Calculated properties

3C-SiC [F-43m], Zn on Si's site, 3C polytype, charge 0, spin 1, about C3v symmetry, nucleus: C with 3 Si at 1.84 Å and 1 Zn at 1.96 Å, 3.36 Å from the atom with the most spin by r2SCAN on HSE06 geometries (remark: in a test radical the isotropic part was over 25% off the all-electron value) → isotropic ¹³C hyperfine coupling a -0.77 MHz, axial ¹³C hyperfine coupling b (A∥ = a + 2b) -1.28 MHz
cubic diamond (carbon), O_{C}-Al_{C} pair, charge 0, spin 1/2, about Cs symmetry, nucleus: C with 4 C at 1.53 to 1.55 Å, 2.34 Å from the atom with the most spin by HSE06 hybrid DFT → isotropic ¹³C hyperfine coupling a 29.3 MHz, axial ¹³C hyperfine coupling b (A∥ = a + 2b) 3.53 MHz, net spin on the atom (in its Voronoi cell) 0.029 electrons, net s spin on the atom (in its PAW sphere) 0.004 electrons, net p spin on the atom (in its PAW sphere) 0.016 electrons